Calculated properties

With r²SCAN, we obtain for the (001) surface of LaNiGe2 (Cmcm) (no spin) a work function Φ of 3.8 eV.

With r²SCAN, we obtain for the SrAlSi(11-22) surface (No. 187) a work function Φ of 3.5 eV.

With r2SCAN+rVV10, we obtain for the NaLa2Sb2Se2I(001) surface (No. 129) a work function Φ of 4.0 eV.

Calculations on the Sr4MnRh4Cu(001) surface (No. 10) with r²SCAN yield a work function Φ of 2.5 eV.

With r²SCAN, we obtain for the Pd2Cu(101) surface (No. 71) a work function Φ of 5.1 eV.

With r2SCAN+rVV10, we obtain for the PaRu2In(110) surface (No. 225) a work function Φ of 3.8 eV.

Calculations on the (10-15) surface of Mo3N2 (P63/mmc) with r²SCAN yield a work function Φ of 4.1 eV.

With GGA-PBEsol, we obtain for the CaSn(010) surface (No. 63) a work function Φ of 2.6 eV.

With r²SCAN, we obtain for the Ho2AlGe2(110) surface (No. 71) a work function Φ of 4.3 eV.

With r²SCAN, we obtain for the (011) surface of LiTiTa3N5 (Cmcm) a work function Φ of 4.1 eV.

Calculations on the TaMnAl(130) surface (No. 63) with r²SCAN yield a work function Φ of 4.2 eV.

With r²SCAN, we obtain for the (20-21) surface of NiCuAs2 (P-3m1) (no spin) a work function Φ of 4.9 eV.

Calculations on the Tm5Ru2(11-1) surface (No. 15) with r²SCAN yield a work function Φ of 3.1 eV.

With r²SCAN, we obtain for the (211) surface of BaIr2P4 (I4/mmm) a work function Φ of 4.0 eV.

With r²SCAN, we obtain for the Ta2WC3(130) surface (No. 71) a work function Φ of 3.9 eV.

With r²SCAN, we obtain for the L12 Pd3Pb(110) surface a work function Φ of 4.3 eV.